First-principles data

- Hf3Zr3PtPd [R3], 1/1 superlattice: r2SCAN-L density of states within about 0.4 eV of the Fermi level 1.097 states/eV per atom
- BaSrCaMgCd2Sb2As2 [Cm], 1/1 superlattice: DFT-PBEsol (remark: doubtful: the gap is so narrow that the bands may be inverted) hole mass (harmonic mean over directions) 0.158 m_e